We ran r2SCAN on r2SCAN+rVV10 geometries on a C atom (in CO; bonded to O, and to Ru of the surface) of reacted COS (split into CO (on Ru) and S (on Al and Ru)) on clean (110)-oriented RuAl surface (surface coverage 1.00 nm⁻²) (remark: other products may be lower) and found that its Bader charge on C in the ground state is 0.89 e, its Bader charge of C with the core hole (hole charge included) is 0.21 e and its adsorbate Bader electron gain in the core-hole state (overstates charge transfer) is 1.08. We ran r2SCAN on r2SCAN+rVV10 geometries on a C atom (in a molecule with no bond to the surface; bonded to 2 C and N) of intact adsorbed aniline on hydroxylated α-Al₂O₃(0001) termination with 15.3 μ-OH/nm² (surface coverage 0.73 nm⁻²) and found that its Bader charge on C in the ground state is 0.27 e, its Bader charge of C with the core hole (hole charge included) is -0.85 e and its adsorbate Bader electron gain in the core-hole state (overstates charge transfer) is 0.08. When a C atom (bonded to H, 2 C and Hf; one of 5 alike) of intact adsorbed HfCp(NMe2)3 on bare Ir(111) surface (surface coverage 0.98 nm⁻²) is calculated with r2SCAN on r2SCAN+rVV10 geometries, the Bader charge on C in the ground state is -0.19 e and the initial-state C 1s CLS range over like atoms (max − min) is 0.11 eV. When a C atom (bonded to H and 2 C; one of 2 alike) of intact adsorbed benzene on unpassivated silicon (100) in the p(2×2) tilted-dimer structure (surface coverage 0.85 nm⁻²) is calculated with r2SCAN on r2SCAN+rVV10 geometries, the Bader charge on C in the ground state is -0.07 e, the Bader charge of C with the core hole (hole charge included) is -1.20 e and the adsorbate Bader electron gain in the core-hole state (overstates charge transfer) is 0.40. When a C atom (bonded to 3 H and N; one of 2 alike) of intact adsorbed HNMe2 on 0.5 ML O(3-fold hollow)/Mo(110)-(2×1) (surface coverage 0.89 nm⁻²) is calculated with r2SCAN on r2SCAN+rVV10 geometries, the Bader charge on C in the ground state is 0.28 e, the Bader charge of C with the core hole (hole charge included) is -0.81 e and the adsorbate Bader electron gain in the core-hole state (overstates charge transfer) is 0.30. We ran r2SCAN on r2SCAN+rVV10 geometries on a C atom (bonded to 3 H and Ga; one of 3 alike) of intact adsorbed GaMe3 on SiO₂(0001) (α-quartz, 9.7 geminal silanols/nm²) (surface coverage 0.70 nm⁻²) and found that its Bader charge on C in the ground state is -0.39 e, its Bader charge of C with the core hole (hole charge included) is -1.21 e, its adsorbate Bader electron gain in the core-hole state (overstates charge transfer) is 0.07 and its initial-state C 1s CLS range over like atoms (max − min) is 0.33 eV. When a C atom (in C3H9Si; bonded to 3 H and Si; one of 3 alike) of the adsorbed product of the step SiMe3(NMe2) → SiMe3* + NMe2* on bare Cu(111) surface (surface coverage 1.14 nm⁻²) is calculated with r2SCAN on r2SCAN+rVV10 geometries (remark: the product may have lower forms), the Bader charge on C in the ground state is -0.75 e, the Bader charge of C with the core hole (hole charge included) is -1.40 e and the adsorbate Bader electron gain in the core-hole state (overstates charge transfer) is 0.58. When a C atom (bonded to 3 H and N; one of 2 alike) of intact adsorbed 1,3-dimethylimidazol-2-ylidene on Ru(0001), with a full layer of H in fcc hollows (coverage 0.99 per nm²) is calculated with r2SCAN on r2SCAN+rVV10 geometries (remark: at best metastable, as a reacted form is lower; the hole is probably overscreened in this small cell), the Bader charge of C with the core hole (hole charge included) is -0.74 e and the adsorbate Bader electron gain in the core-hole state (overstates charge transfer) is 0.42.